Simulation summary

K$_{2}$PbO$_{6}$H$_{6}$ (space group R-3) by DFT-r2SCAN => root mean square atomic displacement (K, ∥ c, 298 K) 0.133 Å, rms vibrational amplitude of potassium in a direction perpendicular to c at 298 K 0.147 Å, root mean square atomic displacement (Pb, ∥ c, 298 K) 0.104 Å, rms vibrational amplitude of lead in a direction perpendicular to c at 298 K 0.102 Å, root mean square atomic displacement (O, ∥ c, 298 K) 0.135 Å, rms vibrational amplitude of oxygen in a direction perpendicular to c at 298 K 0.128 Å